First-principles data

When NbDySrBaO6 (space group P-1, #2) is calculated with r²SCAN shifted to the HSE06 gap (remark: 4f levels left out), the photon energy at which the direct absorption coefficient reaches 1 μm⁻¹ is 4.87 eV, the theoretical energy difference ΔE (absorption onset minus band gap) is 0.16 eV, the photon energy at which the direct absorption coefficient reaches 10 μm⁻¹ is 5.04 eV, the absorption coefficient at 589 nm from direct transitions is 0.00 per μm and the ideal solar conversion efficiency of a 0.5 micron thick PV cell without phonon-assisted absorption is 0.0 %.
We ran r²SCAN+rVV10 shifted to the HSE06 gap on C12H22N4 (space group P-1, #2) and found that its photon energy at which the direct absorption coefficient reaches 1 μm⁻¹ is 4.15 eV, its theoretical energy difference ΔE (absorption onset minus band gap) is 0.00 eV, its photon energy at which the direct absorption coefficient reaches 10 μm⁻¹ is 4.17 eV, its absorption coefficient at 589 nm from direct transitions is 0.00 per μm and its ideal solar conversion efficiency of a 0.5 micron thick PV cell without phonon-assisted absorption is 0.0 %.
When ZrK4Te4 (space group P42/nmc, #137) is calculated with r²SCAN+rVV10 shifted to the HSE06 gap, the photon energy at which the direct absorption coefficient reaches 1 μm⁻¹ is 3.11 eV, the theoretical energy difference ΔE (absorption onset minus band gap) is 0.17 eV, the photon energy at which the direct absorption coefficient reaches 10 μm⁻¹ is 3.19 eV, the absorption coefficient at 589 nm from direct transitions is 0.00 per μm and the ideal solar conversion efficiency of a 0.5 micron thick PV cell without phonon-assisted absorption is 3.3 %.
When Be2AgRbF6 (space group C2/c, #15) is calculated with r²SCAN shifted to the HSE06 gap, the photon energy at which the direct absorption coefficient reaches 1 μm⁻¹ is 5.96 eV, the theoretical energy difference ΔE (absorption onset minus band gap) is 0.66 eV, the photon energy at which the direct absorption coefficient reaches 10 μm⁻¹ is 8.40 eV, the absorption coefficient at 589 nm from direct transitions is 0.00 per μm and the ideal solar conversion efficiency of a 0.5 micron thick PV cell without phonon-assisted absorption is 0.0 %.